DFT results

We ran PBE+D3(BJ) on triclinic lithium silver gold iodide LiAgAu$_{2}$I$_{8}$ [No. 2] and found that its volume is 32.2 Å³ per atom.

We ran PW91 on a free-standing 2D crystal of tungsten rhenium sulfide WReS$_{4}$ and found that its density of states within about 0.2 eV of the Fermi level is 0.538 states/eV per atom.